Simulation summary

- CsPdBr3 (C2/m): HSE06 shortest nearest-neighbor distance 2.419 angstrom
- Co2Pt3Ni4 (C2/m): r2SCAN shortest nearest-neighbor distance 2.487 angstrom
- FKSe2Zr (P21/m): r2SCAN shortest nearest-neighbor distance 1.999 angstrom
- Cl6HgPdTl2 (C2/m): HSE06 shortest nearest-neighbor distance 2.297 angstrom
- Ba4I4Te (C2/m): r2SCAN shortest nearest-neighbor distance 3.378 angstrom
- Mn5Fe2 (C2/c): PBEsol shortest nearest-neighbor distance 2.362 angstrom
- O4WZn2 (C2/c): r2SCAN shortest nearest-neighbor distance 1.779 angstrom
- Co7IrNi2 (C2/m): PBEsol shortest nearest-neighbor distance 2.424 angstrom
- CsF2Tl (C2/m): HSE06 shortest nearest-neighbor distance 2.363 angstrom
- FeNbO6Sr2 (P21/c): HSE06 (remark: not the ground state) shortest nearest-neighbor distance 1.973 angstrom
- C6Nb5Ti (C2/m): r2SCAN shortest nearest-neighbor distance 2.200 angstrom
- NbO5Ta (P21/m): r2SCAN shortest nearest-neighbor distance 1.788 angstrom